Calculated properties

At the r2SCANh level, Zn2Ti3O8 in C2/m shows a calculated minimum direct energy gap of 3.79 eV, a density ρ of 4.66 g/cm^3 and an E_compound − E_competing phases of 48 meV/atom. In the lab, ZnTi1.5O4 (alloy, spinel, Fd-3m) shows a density of 4.52 g/cm³ (X-ray density).
At the HSE06 hybrid DFT level, Tl4BaSe7 in P42_12, tetragonal shows a calculated minimum direct energy gap of 1.28 eV and a calculated band gap with SOC of 1.17 eV.
According to r2SCAN meta-GGA, monoclinic ScOF in P21/c has a bulk modulus B_0 of 156 GPa.
At the r2SCAN meta-GGA level, aluminum chloride(20-25) surface in R-3c, rhombohedral (remark: perhaps lowered by a distortion) shows an E_surf of 0.1 J m⁻².
At the r2SCAN+rVV10 level, the (210) surface of Pd6TeS8 in Fm-3m shows an E_surf of 0.7 J m⁻².
At the G0W0@HSE06 with spin-orbit coupling level, LiAgHg2CdTe4 in P-42m, tetragonal (start: HSE06) shows a G0W0 class margin of 0.49 eV and an E_inv (G0W0, negative for inverted bands) of 0.49 eV.
At the r2SCAN+rVV10 level, CsRbInSb2 in Cmcm, orthorhombic shows a shear modulus G of 10 GPa and a modulus of elasticity in tension of 24 GPa.
At the r2SCAN's bands fitted to HSE06's (with spin-orbit coupling) level, CsTlBr3 in Fm-3m shows a band gap E_g used in the calculation (HSE06 including spin–orbit interaction, overlap counted as negative) of 0.68 eV.
At the r2SCAN meta-GGA level, Rb4CaO3 in Cc, monoclinic shows a magnetic moment per atom of 0.0 μB/atom.
At the r2SCAN meta-GGA level, Zr2O in Pnnm shows an enthalpy of formation of -2.0 eV/atom.
At the r2SCAN meta-GGA level, Lu5CN4 in I4/mmm, tetragonal shows a volume per atom of 14 A^3/atom.
At the HSE06 hybrid DFT level, zinc nitride in R-3c, rhombohedral shows a volume per atom of 11 A^3/atom.
According to DFT (PBEsol), Sc2GaN in P6_3/mmc, hexagonal has a calculated band gap of 0.0 eV.
According to RPBE, CaCu2Al in P6_3/mmc, hexagonal (compare: mixture) has a V_0 (RPBE) of 20.31 A^3/atom and a ΔE_f (RPBE) of -0.266 eV/atom.
According to r2SCAN meta-GGA, Hf3P4(3 1 0) surface in I-43d, cubic has an E_surf of 1.1 J m⁻².
According to r2SCAN meta-GGA, LaAgTi2O6 in R32, rhombohedral has a volume per atom of 12 A^3/atom.
At the AMSET without the carriers' screening of phonons (r2SCAN's bands fitted to HSE06's, with spin-orbit coupling) level, calcium antimonide in Pnma, orthorhombic (temperature: 900, bands: hse06, carriers: holes, doping: 19) shows an AMSET thermopower at 900 K for 10¹⁹ cm⁻³ hole doping of 518 uV/K, an AMSET power factor S²σ at optimal hole doping at 900 K of 2.9 μW/(cm K²), a peak thermoelectric power factor (PF) for holes along the most favorable axis calculated with AMSET at 900 K of 4.1 μW/(cm K²), a thermoelectric power factor (PF) anisotropy ratio, best/worst axis, with hole doping optimized for the best axis (AMSET, T = 900 K) of 2.5 and a figure of merit zT at 900 K and optimal hole doping, using an assumed value of κ_l of 0.23.
According to r2SCAN+rVV10, Al3SbTe3(1 0 0) surface in Pmm2, orthorhombic has an E_surf of 0.6 J m⁻².
According to DFT (PBEsol), LiMg2In3 in P4/mmm, tetragonal has an enthalpy of formation of -0.2 eV/atom.
At the r2SCAN meta-GGA level, BaSr2Ge3O9 in P-1, triclinic shows a volume per atom of 15 A^3/atom.
According to r2SCAN+rVV10, Zn4In2O7 in P6_3/mmc, hexagonal has a volume per atom of 13 A^3/atom.
At the r2SCAN meta-GGA level, strontium bromate in P2_1, monoclinic shows a density ρ of 3.76 g/cm^3, an E_compound − E_competing phases of 123 meV/atom and an E_coh of 3.09 eV/atom.
At the r2SCAN meta-GGA level, LiBaIr in P-6m2, hexagonal shows a density ρ of 7.93 g/cm^3, an E_compound − E_competing phases of 300 meV/atom, an E_coh of 3.56 eV/atom and a total density of states (TDOS) at E_F of 0.07 per eV per atom.
According to HSE06 hybrid DFT, Ge3Te2Se in Pnma, orthorhombic has a calculated band gap of 0.5 eV.